Within rSCAN, CoNi$_3$Ge$_2$Si$_2$ (Pm) is found to have a calculated band gap of 0.00 eV.
Within DFT (PBE), neutral antisite Te on the Zn sublattice in ZnSnCTe (R3m) (pure-element reservoirs, 28-atom supercell) (remark: doubtful: it includes the strain energy of another functional's geometry) is found to have a formation energy of 3.20 eV.
The (110) surface of MoCoSi (F-43m) (7.8 Å film) was studied in DFT (PBEsol) (remark: doubtful: the gap is so narrow that the bands may be crossed or inverted), where its calculated smallest direct gap equals 0.272 eV.
the (11$\bar{2}$0) WMo$_2$C$_3$ surface (P$\bar{6}$m2) (thickness t = 5.8 Å) was studied in DFT (PBE) (remark: doubtful: it includes the strain energy of another functional's geometry), where its surface energy equals 3.60 J/m2.
The (11-20) surface of Hg4CdSeTe4 (R3m) (9.1 Å film) was studied in PBE+D3(BJ) (remark: doubtful: it includes the strain energy of another functional's geometry), where its surface energy equals 0.27 J/m2.
ordered PbS$_{0.5}$Se$_{0.5}$ (R$\bar{3}$m) ((0001) biaxial strain ε = +1.5% (a {111} plane of the underlying cubic structure)) was studied in DFT (PBEsol), where its lattice constant a equals 4.308 Å and its lattice constant c equals 20.43 Å.
Within PBE+D3(BJ), Br-site Te in RuBr$_3$ (P6$_3$/mcm) (1 of 18 replaced) is found to have a lattice constant a of 6.380 Å, a lattice constant c of 5.872 Å, a mean distance from the doped site to its 2 nearest neighbours of 2.532 Å and a change in volume per atom of -0.718 %.
As$_3$P (Cm) was studied in PBE+D3(BJ), where its density equals 5.120 g/cm³, its mean distance to the nearest neighbour equals 2.401 Å, its lattice constant a equals 10.67 Å, its lattice constant b equals 3.647 Å, its lattice constant c equals 4.264 Å and its β of the conventional cell equals 90.78 °.